* NiCu3Al6 in P3m1, v_Al^{0} center (site 1 of 6), vs. pure elements, 30 atoms/cell: PET-OMat-S (machine-learned potential) formation energy 1.46 eV
* Li2SrSnSe4 in I-42m, neutral Li interstitial, 32-atom cell, from the pure elements: optPBE-vdW (remark: doubtful: it includes the strain energy of another functional's geometry) formation energy -0.09 eV
* trigonal lutetium trihydride, v_H^{0} center (next to 6 H and 3 Lu), supercell size: 24 atoms, chemical potential limit: H-rich: DFT-r2SCAN (remark: doubtful: the cell isn't fully relaxed) formation energy 1.23 eV
* indium arsenate (InAsO4) in Cmcm, v_As^{0} center, vs. pure elements, 36 atoms/cell: r2SCAN+D3(BJ) (remark: doubtful: it includes the strain energy of another functional's geometry) formation energy 8.89 eV